Computed values

a-InGaZnO₄ (cooling rate 270 K/ps), O atom (neighbours Ga at 1.92 Å (which has 4 O), In at 2.20 Å (4 O), In at 2.24 Å (5 O), In at 2.35 Å (6 O); 2.7 Å from the defect) at an O vacancy (charge +1; the missing O was bonded to 2 In and 2 Zn; nearest metals Zn at 1.9 Å, In at 2.2 Å, In at 2.3 Å, Zn at 2.5 Å and Zn at 3.2 Å) | HSE06 on r2SCAN geometries (remark: not checked against measurements; a learned potential made the glass; this form is never the stable one in HSE06) | isotropic hyperfine interaction constant of the ¹⁷O nucleus: -96.0 MHz | oxygen-17 principal hyperfine parameter A of smallest magnitude: -87.0 MHz | intermediate-magnitude principal value of the ¹⁷O hyperfine tensor: -88.0 MHz | ¹⁷O hyperfine principal value (largest in magnitude): -111 MHz
amorphous SiO₂ with a surface Si-CH₃ density of 4.1 nm⁻², C atom (in CHF2; bonded to H and 2 F, and to C of the surface) of reacted CF2 (turned into CHF2 (with H from the slab, on C)), θ = 0.69 nm⁻² | HSE06 ΔSCF on r2SCAN+rVV10 geometries (remark: not checked against measurements; one small patch, and a learned potential made the glass; other products may be lower) | ΔBE(C 1s) vs. gas-phase CF₂ (reference C bonded to 2 F): -3.84 eV